Computed values

Task: estimate the DFT-LDA result for Nb3TaMo4 (P4/mmm) (remark: doubtful: it includes the strain energy of another functional's geometry).
Answer: enthalpy of formation -0.13 eV/atom

In experiments on unstrained ZnS (cubic, F-43m), the band gap is 3.67 eV (298 K).
Task: estimate the GW (G0W0@r²SCAN) result for ZnS (P3m1) (-1% biaxial strain parallel to (10-10)) (remark: doubtful: the k-mesh, or the interpolation on it, may be too coarse).
Answer: calculated energy gap 3.57 eV

Q: What does r²SCAN+D4 give for RnF3 (P21/c)?
A: The calculated lowest direct band-gap energy E_dir is 3.509 eV.

Q: What does HISS give for Pd9Ni7 (I4/mmm) (remark: doubtful: it relaxed to a cell whose proportions differ from the given one's by over 8%)?
A: The DOS near E_F (about ±0.4 eV) is 0.271 states/eV per atom, the spin polarization near the Fermi level is -14.84 % and the largest on-site spin moment is 1.670 Bohr magnetons.

Task: estimate the PET-OMat-S (machine-learned potential) result for A15 IrCr3 (-1.5% biaxial strain parallel to (001)).
Answer: E(ε) − E(0) 8.262 meV per atom and average of the two in-plane principal stresses (tension taken as positive) -7.167 GPa

Q: What does GGA-PBEsol give for SnIn2S (P1)?
A: The atomic volume is 30.7 Å³ per atom.

Q: What does TM give for PtHf3Se8 (P-3m1) (remark: doubtful: it includes the strain energy of another functional's geometry)?
A: The enthalpy of formation is -1.12 eV/atom.

Q: What does GGA-PBEsol give for Ni2PtMn5 (I4/mmm) (remark: doubtful)?
A: The D_calc is 10.61 g/cm³, the mean nearest-neighbor separation is 2.492 angstrom, the lattice parameter along the a axis is 3.591 angstrom, the unit-cell edge length c is 14.24 angstrom and the mean bond length between the Mn site and its 12 nearest neighbours is 2.538 angstrom.